Calculations on a substitutional Mo atom (MoSi) in Si (silicon) (neutral defect with 2 unpaired electrons, concentration 1 × 10²⁰ cm⁻³) with HSE06 (partly with r²SCAN force constants) + T-matrix and Boltzmann transport (remark: the same calculation in r2SCAN missed its lab check; leaves out scattering by the defect's spin or reorientation; from a small supercell, whose images affect the defect strongly) yield a κ_L (300 K, defect mass perturbation only) of 91.5 W/m-K and a lattice thermal conductivity κ_L at 300 K including only the force-constant perturbation of the defect of 103 W/m-K.
With r²SCAN+rVV10, we obtain for one Ar atom on free-standing monolayer h-BN with a four-atom hole (one N and its three neighbours) whose 6 rim atoms each carry one H (at the transition state for passing through) (remark: within the noise) a ν_imag along the path (sheet atoms frozen) of 88 cm^-1.
Calculations on CH2NH adsorbed on Si-terminated HfSi(210) (axes b < c < a) with rev-vdW-DF2 (remark: this method missed its lab check on binding energies) yield an adsorption free energy in the harmonic approximation at 200 °C and 10 Pa of -0.52 eV, an adsorption free energy in the harmonic approximation at 300 °C and 10 Pa of -0.25 eV and an adsorption free energy in the harmonic approximation at 400 °C and 10 Pa of 0.02 eV.
Calculations on the reaction Co(C2H4)Cl* → CoCl* + C2H4* on Co(0001) with RPBE//rev-vdW-DF2 yield an activation barrier relative to the adsorbed reactant of 0.07 eV.